Computed values

Formula	Symmetry	Case	Method	Remark	Result	measured
anatase (TiO2)	-	[100], [001] shear strain component = +1.5%	LDA+U	-	computed minimum vertical band gap 2.770 eV	unstrained TiO2 (anatase, I41/amd): smallest direct gap = 3.5 eV
Y4C2SSe	P-6m2	-	HSE06	doubtful	computed minimum vertical band gap 0.984 eV	-
Ba4 Po1 Te3	Pm-3m, No. 221	+2.4% (001) biaxial strain, out-of-plane dimension fixed	B3LYP	-	computed minimum vertical band gap 2.729 eV	-
wurtzite LaN	P63mc	-	HSE06	-	computed minimum vertical band gap 2.452 eV	-
Al2 As1 In2 P1 Sb2	Cm, No. 8	-	HSE06	-	computed minimum vertical band gap 0.422 eV	-
Ge1 In2 Mg1 N4	I-4, No. 82	-	HSE06	-	computed minimum vertical band gap 1.992 eV	-
Pb7Se2Te5	C2/m	-	rVV10	-	computed minimum vertical band gap 0.517 eV	-
Au1 O2 Y1	P6_3/mmc, No. 194	-	r2SCAN	-	computed minimum vertical band gap 3.066 eV	-
In5AlP6	Pmm2	-	HSE06	-	computed minimum vertical band gap 1.701 eV	-
Cs2PbF2Cl2	I4/mmm	-	r2SCAN+rVV10+SOC	-	computed minimum vertical band gap 2.858 eV	-
Ba1 Sr2 Te3	P-3m1, No. 164	-	HSE06	-	computed minimum vertical band gap 3.051 eV	-
Hg1 Mg1 Te2	P3m1, No. 156	pressurized to 2 GPa	r2SCAN	-	computed minimum vertical band gap 0.738 eV	-
I1 Li1	P-3m1, No. 164	-	LDA	-	computed minimum vertical band gap 3.891 eV	I1 Li1 (Fm-3m): band gap = 5.9 eV
InAlN2	R3m	+3% biaxial strain in the (10-10) plane	GW (G₀W₀@PBE)	-	computed minimum vertical band gap 1.253 eV	Al0.5In0.5N (alloy, wurtzite, P63mc): optical gap = 2.56 eV (film, sputtered on sapphire, degenerate n-type 10^20-10^21 cm-3, Burstein-Moss shifted)
I1 La1 Pt1	P-3m1, No. 164	(0001) in-plane biaxial strain of +2.25%	M06-SX	-	computed minimum vertical band gap 1.449 eV	-
RbInSe	Cmcm	-	HSE06	-	computed minimum vertical band gap 0.415 eV	-
Cd1 Hg1 Mg2 Se5 Zn1	Cm, No. 8	in the Mg2CdHgZnS5 lattice	HISS+SOC	-	computed minimum vertical band gap 2.712 eV	-
Al3 B2 P5	Imm2, No. 44	-	r2SCAN	-	computed minimum vertical band gap 0.916 eV	-
C6 Hf1 Si4 Ti1	Cm, No. 8	-	r2SCAN	-	computed minimum vertical band gap 0.981 eV	-
Ga4SiO8	C2/m	+3% biaxial strain in the (001) plane	rev-vdW-DF2	-	computed minimum vertical band gap 2.301 eV	-
N1 O1 Sb1 Th2	P3m1, No. 156	in the Th2NAsO lattice	HISS	-	computed minimum vertical band gap 1.039 eV	-
Al2 As2 Ga1 P1	Cm, No. 8	-	ωB97X	-	computed minimum vertical band gap 6.804 eV	-
Hf1 O4 Si1	P6_3mc, No. 186	-	PBEsol	-	computed minimum vertical band gap 4.919 eV	-
Na1 Se2 Y1	P-3m1, No. 164	in the NaInSe2 lattice	LDA+SOC	-	computed minimum vertical band gap 2.242 eV	-
Sb1 Sc1 Sn1 Te4	R3m, No. 160	-	HSE06	-	computed minimum vertical band gap 0.667 eV	-
InGaAl2N4	I-42m	+2.4% biaxial strain in the (001) plane	HSE06	-	computed minimum vertical band gap 3.064 eV	-
C1 In1 N1 Si1	P3m1, No. 156	-	HSE06	-	computed minimum vertical band gap 2.665 eV; hole effective mass (harmonic mean over directions) 0.555 m0	-
hexagonal diamond Si	P63/mmc	+4.5% shear strain between [1-100] and [0001]	TPSS	-	computed minimum vertical band gap 1.153 eV	unstrained Si (Fd-3m): smallest direct gap = 3.4 eV (300 K)
Al3 Ga2 P5	R3m, No. 160	-	Hartree-Fock	-	computed minimum vertical band gap 8.937 eV	-
C2 F4 Ga1 Lu3	Cm, No. 8	-	r2SCAN+D3(BJ)	-	computed minimum vertical band gap 2.040 eV	-
Ca1 O6 Ta2	C2/m, No. 12	-	GW (G₀W₀@r2SCAN)	-	computed minimum vertical band gap 6.373 eV	-
wurtzite AlP	-	-	r2SCAN50	-	computed minimum vertical band gap 5.583 eV	AlP (F-43m): smallest direct gap = 3.6 eV (298 K, at zone centre)